r2SCAN run on TaCoAs [P-62m] finished: Ta 5d orbital occupancy per atom = 4.3, mean energy of the filled tantalum 5d states measured from the Fermi level = -3.35 eV, Co 3d orbital occupancy per atom = 8.0, mean energy of the filled cobalt 3d states measured from the Fermi level = -1.95 eV, As 4s orbital occupancy per atom = 1.4, mean energy of the filled arsenic 4s states measured from the Fermi level = -13.29 eV
r2SCAN+rVV10 run on C₈H₈N₂O₂ [P1̄] finished: VB1–VB2 splitting = 0.00 eV
HSE06 run on Fr₃GaO₃ [C2/m] finished: theoretical E_g (direct) = 3.54 eV, theoretical energy gap including spin-orbit interaction = 3.50 eV, theoretical minimum vertical band gap in the presence of SOC = 3.53 eV
r2SCAN+rVV10 shifted to the HSE06 gap run on I₂La₂Pb [P3̄m1] finished: theoretical absorption onset relative to the band gap = 0.25 eV, direct optical absorption onset E_onset at 10 μm⁻¹ = 0.83 eV, linear absorption coefficient (direct transitions, 589 nm) = 21 per μm, ideal solar cell efficiency for a 0.5 μm thick absorber with direct absorption only = 11.1 %
r2SCAN run on AlAuBaIn₂ [I4mm] finished: shortest Au–Al distance = 2.53 Å, shortest Au–In distance = 2.88 Å, shortest Ba–Al distance = 3.56 Å
r2SCAN+rVV10 run on Cl₃H₁₂N₅OOs [I4mm] finished: hole effective mass m_h* in the (001) plane = 7.6 m0, hole eff. mass (c direction) = 14 m0
r2SCAN+rVV10 run on Y8Bi3Te4Se [R-3m] finished: shortest Y–Se distance = 2.93 Å, shortest Y–Bi distance = 3.07 Å, shortest Y–Te distance = 3.08 Å
r2SCAN run on NiPPt [P2₁/m] finished: CIE L* = 75, a* value = 4, CIELAB b* (+ yellow, − blue) = 3, metric chroma C*_ab = 5
r2SCAN run on B₂Na₂O₁₀TeY₂ [P2₁/c] finished: C46 = 3.1 GPa
r2SCAN run on Au₂Ba₂In [C2/c] finished: In quadrupolar coupling magnitude = 78.4 MHz, In NQR frequency ν_NQR (highest line) = 13.1 MHz
HSE06 run on NbS₈Zr₃ [R3̄m] finished: theoretical VBM–CBM gap = 0.00 eV
r2SCAN run on Ca₂N₃Re [C2/c] finished: plasma frequency ω_p = 1.00 eV, root mean square (RMS) electron velocity on the Fermi surface = 2.42 ×10⁵ m/s, bulk resistivity × electron mean free path = 132 ×10⁻¹⁶ Ω m², min. plasma freq. = 0.70 eV, maximum plasma frequency = 1.41 eV, figure of merit ρλ along the optimal transport axis = 76.7 ×10⁻¹⁶ Ω m²